Calculated properties

| Formula | Case | Theory | Remark | Transition level above valence band (+2/0) [eV] | Transition level below conduction band (+2/0) [eV] |
|---|---|---|---|---|---|
| gamma-tellurium(IV) oxide | O-site vacancy, Wyck. 4a, frac. coords. 0.23 0.36 0.54 | DD-RSH-CAM | further charges may be stable | 2.53 | 2.65 |